| Formula | Space group | System | experiment | Method | Remark | Electron work function [eV] |
|---|---|---|---|---|---|---|
| cubic Mn2TaGe | Fm-3m | (110) surface plane, 6.2-Å-thick slab | - | DFT-HSE06 | - | 4.44 |
| Sc3Rh4Cu | R-3m | (10-10) surface, 3.8 Å film | - | HSE12 | - | 3.66 |
| cubic Ni2Si | Fm-3m | (111) surface plane, 12.1-Å-thick slab | Ni2Si (Pnma): work function = 4.9 eV | DFT-PBEsol | - | 4.61 |
| trigonal Zn2Au2MgBa | P-3m1 | (10-10) surface plane, 11.7-Å-thick slab | - | DFT-HSE06 | - | 3.87 |
| cubic In2Pt | Fm-3m | (311) surface plane, 5.8-Å-thick slab | - | DFT-PBEsol | - | 4.37 |
| Al7Ga2W2 | - | thin film exposing the (010) face, ca. 12 Å thick, in the ordered crystal's own setting, outermost Ga sites occupied by Pb | - | DFT-PBEsol | - | 3.93 |
| tetragonal Zn5Pd2Ir | I4/mmm | (100) surface plane, 7.8-Å-thick slab | - | DFT-PBEsol | - | 4.56 |
| MgSr5 | - | thin film exposing the (10-10) face, approximately 12 Å in thickness, {11-20}-oriented in the parent hexagonal frame, cadmium in place of the outermost strontium | - | DFT-r2SCAN | - | 2.41 |
| tetragonal Ni4PdPt3 | P4mm | (110) surface plane, 3.8-Å-thick slab | - | DFT-r2SCAN | doubtful | 5.22 |
| tetragonal GaSb | I-4m2 | (100) surface plane, 8.2-Å-thick slab | GaSb (F-43m): work function = 4 eV (single crystal, (100) face, p-type) | DFT-HSE06 | - | 4.47 |
| tetragonal Hf2Sb | I4/mmm | (001) surface plane, 4.7-Å-thick slab | - | r2SCAN+rVV10 | - | 3.61 |
| monoclinic Mo2AsS2 | P2_1/m | (010) surface plane, 4.7-Å-thick slab | - | DFT-HSE06 | doubtful | 4.42 |